Computed values

Task: estimate the r²SCAN+rVV10 result for orthorhombic Ba2BiNbO6 (Amm2, #38).
Answer: enthalpy of formation -2.66 eV per atom

Task: estimate the LAK result for orthorhombic Co3Pd (Imm2, #44) (moments aligned ferromagnetically) (remark: doubtful: it includes the strain energy of another functional's geometry).
Answer: enthalpy of formation 0.08 eV per atom

Task: estimate the PET-OMat-S (machine-learned potential) result for rhombohedral Al2PSb (R3m, #160).
Answer: enthalpy of formation -0.30 eV per atom

Q: What does LDA give for monoclinic YSc6GaN8 (Pm, #6)?
A: The enthalpy of formation is -1.99 eV per atom.

Q: What does PBE give for tetragonal Ba3ZrHf2O9 (P4/mmm, #123) (remark: doubtful: it includes the strain energy of another functional's geometry)?
A: The enthalpy of formation is -3.38 eV per atom.

Task: estimate the BLYP result for Ti2RhAl (P4/mmm) (remark: doubtful: it includes the strain energy of another functional's geometry).
Answer: enthalpy of formation -0.55 eV per atom

Task: estimate the r²SCAN result for orthorhombic AlNbO4 (Cmmm, #65).
Answer: enthalpy of formation -2.97 eV per atom

Task: estimate the rev-vdW-DF2 result for tetragonal LaRhSi3 (I4mm, #107).
Answer: enthalpy of formation -0.78 eV per atom

Task: estimate the PBE result for rhombohedral LiAgTa2O6 (R32, #155) (remark: doubtful: it includes the strain energy of another functional's geometry).
Answer: enthalpy of formation -2.29 eV per atom

Task: estimate the r²SCAN+SOC result for tetragonal PbHgSTe (P4/mmm, #123).
Answer: enthalpy of formation -0.26 eV per atom

Q: What does MACE-MPA-0 (machine-learned potential) give for rhombohedral TaNb3CB3 (R3m, #160)?
A: The enthalpy of formation is -0.59 eV per atom.

Task: estimate the PBE result for rhombohedral Sc3AlN4 (R-3m, #166) (remark: doubtful: it includes the strain energy of another functional's geometry).
Answer: enthalpy of formation -1.94 eV per atom

Q: What does PBE give for orthorhombic HfSnSi2O8 (Immm, #71)?
A: The enthalpy of formation is -2.39 eV per atom.

Task: estimate the r²SCAN+D3(BJ) result for tetragonal Cs2AuPBr6 (P4/mmm, #123).
Answer: enthalpy of formation -1.14 eV per atom

Task: estimate the MACE-MPA-0 (machine-learned potential) result for monoclinic Ag2H2PCl (Pm, #6) (remark: doubtful: it includes the strain energy of another functional's geometry).
Answer: enthalpy of formation 0.05 eV per atom

Task: estimate the PBE+U result for orthorhombic Mg2V2CrO8 (Cmce, #64).
Answer: enthalpy of formation -2.59 eV per atom

Task: estimate the r²SCAN+rVV10 result for hexagonal WMoSe2Te2 (P-6m2, #187) (remark: doubtful: it includes the strain energy of another functional's geometry).
Answer: enthalpy of formation -0.38 eV per atom

Q: What does PBEsol give for orthorhombic Cs4Si3S3 (Fmm2, #42)?
A: The enthalpy of formation is -0.55 eV per atom.

Q: What does MACE-MPA-0 (machine-learned potential) give for cubic ZrTe (F-43m, #216)?
A: The enthalpy of formation is -0.07 eV per atom.

Task: estimate the rVV10 result for tetragonal GeSnBr4 (P4/nmm, #129).
Answer: enthalpy of formation -0.79 eV per atom

Task: estimate the LDA result for Cr3InN (Pm-3m).
Answer: enthalpy of formation -0.29 eV per atom

Q: What does PBEsol give for HgBa2CoO4 (P4/mmm)?
A: The enthalpy of formation is -1.69 eV per atom.

Task: estimate the MACE-MPA-0 (machine-learned potential) result for Ti2Co3Ag (R-3m).
Answer: enthalpy of formation 0.00 eV per atom

Q: What does PET-OMAD-S (machine-learned potential) give for rhombohedral Ga3Al2N4As (R3m, #160)?
A: The enthalpy of formation is -0.67 eV per atom.